{"formula": "β-phase PbF2(111)", "case": "ligand transfer F* + SiCl2(CH3)2 → Cl* + SiFCl(CH3)2, which hands Cl to a top Pb atom (originally bonded to 7 F), simulation cell with a 1.35 nm² cross-section parallel to the surface", "xc": "r²SCAN+rVV10", "r(Cl-Pb) at the TS, bond formed [Å]": 3.86, "r(Si-F) at the TS, bond formed [Å]": 2.15, "r(Si-Cl) at the TS, bond broken [Å]": 2.12, "minimum possible magnitude of the TS imaginary frequency [1/cm]": 132}